Simulation summary

t-phase (P42/nmc) Hf0.5Zr0.5O2 with La and Gd dopants on 6.25% and 6.25% of the cation sites and compensating vacancies on 3.12% of the O sublattice, zero stress, one Hf14Zr14La2Gd2O62 special quasirandom structure (SQS) by HSE06 on r²SCAN+rVV10 geometries (remark: not checked against measurements; 4f levels left out) -> shift of the highest occupied level from its position in the polar Pca2_1 phase, using anion alignment -0.02 eV, lowest unoccupied level relative to that of the polar Pca21 phase, aligned at the anions 0.25 eV
Si-doped m-Hf0.5Zr0.5O2 (space group P21/c), 6.25 cat.% Si, with uncompensated O vacancies at 1.56% of O sites, zero stress, one Hf15Zr15Si2O63 special quasirandom structure (SQS) by HSE06 on r²SCAN+rVV10 geometries (remark: not checked against measurements) -> shift of the highest occupied level from its position in the polar Pca2_1 phase, using anion alignment 0.01 eV, lowest unoccupied level relative to that of the polar Pca21 phase, aligned at the anions 0.01 eV
t-phase Hf0.5Zr0.5O2 (P42/nmc) doped with 6.25% La (cation-site basis) and 3.12% H (anion-site basis), zero stress, one Hf15Zr15La2O62H2 special quasirandom structure (SQS) by HSE06 on r²SCAN+rVV10 geometries (remark: not checked against measurements) -> shift of the highest occupied level from its position in the polar Pca2_1 phase, using anion alignment 0.21 eV, lowest unoccupied level relative to that of the polar Pca21 phase, aligned at the anions 0.17 eV
tetragonal (P42/nmc) ZrO2 with Mg on 3.12% of the cation sites and Nb on 6.25% of the cation sites, stress-free, one quasi-random Zr29Nb2MgO64 cell by HSE06 on r²SCAN+rVV10 geometries (remark: not checked against measurements) -> shift of the highest occupied level from its position in the polar Pca2_1 phase, using anion alignment -0.19 eV, lowest unoccupied level relative to that of the polar Pca21 phase, aligned at the anions 0.14 eV
monoclinic (P21/c) Hf0.5Zr0.5O2 with La on 3.12% of the cation sites and H on 1.56% of the anion sites, stress-free, one quasi-random Zr16Hf15LaO63H cell by HSE06 on r²SCAN+rVV10 geometries (remark: not checked against measurements) -> shift of the highest occupied level from its position in the polar Pca2_1 phase, using anion alignment 0.03 eV, lowest unoccupied level relative to that of the polar Pca21 phase, aligned at the anions -0.21 eV
non-polar orthorhombic (Pbcn) HfO2 with Y on 3.12% of the cation sites and V on 3.12% of the cation sites, stress-free, one quasi-random Hf30YVO64 cell by HSE06 on r²SCAN+rVV10 geometries (remark: not checked against measurements) -> shift of the highest occupied level from its position in the polar Pca2_1 phase, using anion alignment -0.39 eV, lowest unoccupied level relative to that of the polar Pca21 phase, aligned at the anions 0.23 eV
t-phase HfO2 (P42/nmc) with 12.5% Pr (cation-site basis) and 3.12% compensating O vacancies (O-site basis), zero stress, one Hf28Pr4O62 special quasirandom structure (SQS) by HSE06 on r²SCAN+rVV10 geometries (remark: not checked against measurements; the polar phase is strongly distorted; the tetragonal cell is distorted, and is tetragonal only on average; 4f levels left out) -> shift of the highest occupied level from its position in the polar Pca2_1 phase, using anion alignment -0.10 eV, lowest unoccupied level relative to that of the polar Pca21 phase, aligned at the anions 0.10 eV
monoclinic (P21/c) HfO2 with Y on 6.25% of the cation sites, Gd on 6.25% of the cation sites and compensating vacancies on 3.12% of the O sites, stress-free, one quasi-random Hf28Y2Gd2O62 cell by HSE06 on r²SCAN+rVV10 geometries (remark: not checked against measurements; 4f levels left out) -> shift of the highest occupied level from its position in the polar Pca2_1 phase, using anion alignment -0.01 eV, lowest unoccupied level relative to that of the polar Pca21 phase, aligned at the anions -0.05 eV
tetragonal (P42/nmc) Hf0.25Zr0.75O2 with Sc on 6.25% of the cation sites and compensating vacancies on 1.56% of the O sites, stress-free, one quasi-random Zr23Hf7Sc2O63 cell by HSE06 on r²SCAN+rVV10 geometries (remark: not checked against measurements) -> shift of the highest occupied level from its position in the polar Pca2_1 phase, using anion alignment -0.14 eV, lowest unoccupied level relative to that of the polar Pca21 phase, aligned at the anions 0.52 eV
non-polar orthorhombic (Pbcn) Hf0.5Zr0.5O2 with Ge on 3.12% of the cation sites and Ce on 3.12% of the cation sites, stress-free, one quasi-random Hf15Zr15GeCeO64 cell by HSE06 on r²SCAN+rVV10 geometries (remark: not checked against measurements) -> shift of the highest occupied level from its position in the polar Pca2_1 phase, using anion alignment -0.32 eV, lowest unoccupied level relative to that of the polar Pca21 phase, aligned at the anions 0.00 eV
antipolar orthorhombic (Pbca) HfO2 with Se on 3.12% of the anion sites, relaxed lattice, Hf32O62Se2 simulation cell by HSE06 on r²SCAN+rVV10 geometries (remark: not checked against measurements) -> shift of the highest occupied level from its position in the polar Pca2_1 phase, using anion alignment 0.00 eV, lowest unoccupied level relative to that of the polar Pca21 phase, aligned at the anions -0.15 eV
antipolar orthorhombic (Pbca) ZrO2 with Sc on 6.25% of the cation sites and W on 3.12% of the cation sites, stress-free, one quasi-random Zr29Sc2WO64 cell by HSE06 on r²SCAN+rVV10 geometries (remark: not checked against measurements) -> shift of the highest occupied level from its position in the polar Pca2_1 phase, using anion alignment -0.13 eV, lowest unoccupied level relative to that of the polar Pca21 phase, aligned at the anions -0.10 eV
Ba/Ta co-doped tetragonal Hf0.5Zr0.5O2 (P42/nmc) with 3.12% Ba and 6.25% Ta on the cation sites, zero stress, one Zr15Hf14Ta2BaO64 special quasirandom structure (SQS) by HSE06 on r²SCAN+rVV10 geometries (remark: not checked against measurements; the tetragonal cell is distorted, and is tetragonal only on average) -> shift of the highest occupied level from its position in the polar Pca2_1 phase, using anion alignment -0.29 eV, lowest unoccupied level relative to that of the polar Pca21 phase, aligned at the anions 0.18 eV
HfO2 (monoclinic, P21/c) with anion-site fractions of 1.56% N and 1.56% H, relaxed lattice, Hf32O62NH simulation cell by HSE06 on r²SCAN+rVV10 geometries (remark: not checked against measurements) -> shift of the highest occupied level from its position in the polar Pca2_1 phase, using anion alignment -0.11 eV, lowest unoccupied level relative to that of the polar Pca21 phase, aligned at the anions -0.17 eV
monoclinic (P21/c) ZrO2 with La on 3.12% of cation sites and Cl on 1.56% of anion sites, zero stress, one Zr31LaO63Cl special quasirandom structure (SQS) by HSE06 on r²SCAN+rVV10 geometries (remark: not checked against measurements) -> shift of the highest occupied level from its position in the polar Pca2_1 phase, using anion alignment -0.08 eV, lowest unoccupied level relative to that of the polar Pca21 phase, aligned at the anions -0.15 eV
antipolar Pbca-ZrO2 with 12.5% of the host cations replaced by thulium and 3.12% of the oxygen sites left vacant to compensate, zero stress, one Zr28Tm4O62 special quasirandom structure (SQS) by HSE06 on r²SCAN+rVV10 geometries (remark: not checked against measurements; 4f levels left out) -> shift of the highest occupied level from its position in the polar Pca2_1 phase, using anion alignment -0.11 eV, lowest unoccupied level relative to that of the polar Pca21 phase, aligned at the anions 0.06 eV
tetragonal (P42/nmc) ZrO2 with Ge on 3.12% of the cation sites and Ti on 3.12% of the cation sites, stress-free, one quasi-random Zr30GeTiO64 cell by HSE06 on r²SCAN+rVV10 geometries (remark: not checked against measurements) -> shift of the highest occupied level from its position in the polar Pca2_1 phase, using anion alignment -0.11 eV, lowest unoccupied level relative to that of the polar Pca21 phase, aligned at the anions 0.26 eV